NiCoAsO6 (P-31c) by DFT-HSE06 => max abs(m) in Ni atomic spheres 1.87 μ_B, max abs(m) in Co atomic spheres 0.84 μ_B, max abs(m) in O atomic spheres 0.19 μ_B
ZnZr2F11 (C2/c) by DFT-HSE06 => max abs(m) in F atomic spheres 0.44 μ_B
NaCoBr₃ (sodium cobalt bromide) (No. 40) by DFT-HSE06 => max abs(m) in Co atomic spheres 2.61 μ_B
Br₂CuS₆ (No. 2) by DFT-HSE06 => max abs(m) in Cu atomic spheres 0.53 μ_B
C₁₂H₁₆Br₄CuN₂ (No. 2) by DFT-HSE06 => max abs(m) in Cu atomic spheres 0.60 μ_B
Cu₂NiO₃ (copper nickel oxide) (No. 59) by DFT-HSE06 => max abs(m) in Ni atomic spheres 1.68 μ_B, max abs(m) in Cu atomic spheres 0.70 μ_B, max abs(m) in O atomic spheres 0.12 μ_B
SrAg2CoF8 (P1) by DFT-HSE06 => max abs(m) in Co atomic spheres 3.19 μ_B, max abs(m) in Ag atomic spheres 0.59 μ_B, max abs(m) in F atomic spheres 0.12 μ_B
Ca₂IN₂ (No. 15) by DFT-HSE06 => max abs(m) in N atomic spheres 0.15 μ_B
C4H8CuO6 (P-1) by DFT-HSE06 => max abs(m) in Cu atomic spheres 0.75 μ_B
Sr₃Co₂O₆ (strontium cobalt oxide) (No. 15) by DFT-HSE06 => max abs(m) in Co atomic spheres 3.03 μ_B, max abs(m) in O atomic spheres 0.16 μ_B
As₂Cs₃O₈Sr (No. 12) by DFT-HSE06 => max abs(m) in O atomic spheres 0.40 μ_B
Ag₂ZrF₈ (silver zirconium fluoride) (No. 164) by DFT-HSE06 => max abs(m) in Ag atomic spheres 0.58 μ_B
KNaFeO₃ (potassium sodium iron oxide) (No. 15) by DFT-HSE06 => max abs(m) in Fe atomic spheres 3.09 μ_B, max abs(m) in O atomic spheres 0.20 μ_B
F₂O₄V₃ (No. 2) by DFT-HSE06 => max abs(m) in V atomic spheres 1.53 μ_B
Mn₂O₁₁P₃ (No. 2) by DFT-HSE06 => max abs(m) in Mn atomic spheres 3.28 μ_B
Ca₂BiNiO₆ (calcium bismuth nickel oxide) (No. 11) by DFT-HSE06 => max abs(m) in Ni atomic spheres 1.21 μ_B, max abs(m) in O atomic spheres 0.24 μ_B
SrV₂(PO₄)₂·2H₂O (No. 12) by DFT-HSE06 => max abs(m) in V atomic spheres 2.24 μ_B
FrMoO₈S₂ (No. 147) by DFT-HSE06 => max abs(m) in Mo atomic spheres 1.79 μ_B
As₂O₈TlU (No. 164) by DFT-HSE06 => max abs(m) in U atomic spheres 0.88 μ_B
Li₂AgVCl₆ (lithium silver vanadium chloride) (No. 146) by DFT-HSE06 => max abs(m) in V atomic spheres 1.76 μ_B
CoGeLaSi (No. 11) by DFT-HSE06 => max abs(m) in Co atomic spheres 1.40 μ_B
C₃Mn₂O₉ (No. 2) by DFT-HSE06 => max abs(m) in Mn atomic spheres 3.34 μ_B
As₂O₇V (No. 4) by DFT-HSE06 => max abs(m) in V atomic spheres 0.80 μ_B
NiPdPt2O6 (Cmmm) by DFT-HSE06 => max abs(m) in Ni atomic spheres 1.75 μ_B